Calculated properties

DFT-LDA predicts that the (10-11) surface of Ni2CuSn4 [R-3m] (7.1 Å film) has a D(E) averaged from about 0.2 eV below to about 0.2 eV above E_F of 0.459 states/eV per atom.
HISS+SOC predicts that the (100) surface of orthorhombic KPdH [Cmcm] (10.9 Å thick film) (remark: doubtful: it includes the strain energy of another functional's geometry) has a γ_surf of 0.31 J/m².
DFT (r2SCAN) predicts that the (010) surface of CsAsH [C2/m] (5.6 Å film) has an electron affinity χ of 0.61 eV.
DFT (PBEsol) gives the (100) surface of orthorhombic In3AsSSe2 [Pmn21] (8.2 Å thick film) an electron affinity χ of 4.42 eV.